At the sX-LDA level, Y3AsS3 (space group Cm) (on the lattice of In3AsS3) shows a theoretical electronic band gap of 1.83 eV. At the HSE12s level, L12 PuAl3 (remark: not the ground state) shows a theoretical electronic band gap of 0.00 eV. At the r2SCAN level, CuMo8 intermetallic (space group I4/mmm, #139) (under uniaxial strain of +1% in the [110] direction) shows a theoretical electronic band gap of 0.00 eV. At the OFR2 level, the lead gallium tantalum oxide Pb4GaTaO8 (space group Cmmm, #65) shows a theoretical electronic band gap of 1.80 eV. According to HSE06, Ti2Nb5 intermetallic (space group C2/m, #12) (lattice parameters set to Ti2Mo5 values) has a theoretical electronic band gap of 0.00 eV. According to ωB97X, the lanthanum yttrium aluminum oxide LaY4AlO9 (space group Cm, #8) has a theoretical electronic band gap of 10.37 eV. At the PBEsol level, C49 zirconium disilicide (+2% biaxial strain parallel to (010), zero out-of-plane strain) shows a theoretical electronic band gap of 0.00 eV. Experimentally, unstrained ZrSi2 (Cmcm) has a band gap of 0 eV (metallic, no gap). At the HSE06 level, the iron tin silicide Fe5Sn2Si (space group Cmmm, #65) (remark: not the ground state) shows a theoretical electronic band gap of 0.00 eV. At the LAK level, Ta3Pd2 intermetallic (space group I4/mmm, #139) (+1.5% (100) biaxial strain) shows a theoretical electronic band gap of 0.00 eV. At the PBEsol+DMFT level, the strontium platinum cobalt silicide Sr2PtCoSi2 (space group P-4m2, #115) (-0.8% (001) biaxial strain) shows a theoretical electronic band gap of 0.00 eV. According to rev-vdW-DF2, the hafnium tantalum tin sulfide HfTaSnS6 (space group Cm, #8) has a theoretical electronic band gap of 0.00 eV. According to LDA, TaRh4Al5 intermetallic (space group P4/mmm, #123) has a theoretical electronic band gap of 0.00 eV.